Calculations on interstitial H in amorphous In-Sc oxide (In:Sc = 5:1) (mean over sites) with HSE06 (remark: a learned potential made the glass; probably too shallow; leaves out levels buried in the valence band, so may be too shallow) yield a filled Kohn-Sham level of H relative to the conduction band minimum (charge -1) of -2.03 eV.

With r²SCAN, we obtain for interstitial H in a non-crystalline In-Mg-Zn mixed oxide (In:Mg:Zn = 3:1:2 by moles of metal) (site average) (remark: a learned potential made the glass; probably too shallow; leaves out levels buried in the valence band, so may be too shallow) a filled Kohn-Sham level of H relative to the conduction band minimum (charge -1) of -0.88 eV.